First-principles data

crystal & system & theory & remark & molecular adsorption energy (negative if bound) [eV] \\
\hline
a-SiO2 at 4.1 OH nm⁻² with surface-bound O-Co(CO)2* from the CpCo(CO)2 + O-H* ligand-exchange step with cyclopentadiene elimination & H2 adsorbed, simulation cell cross-section 1.45 nm² & ωB97M-V//r²SCAN+rVV10 & not checked against measurements; one patch of a glass that a learned potential made; the precursor's own reaction is doubtful; the slab has a lower form & -0.04 \\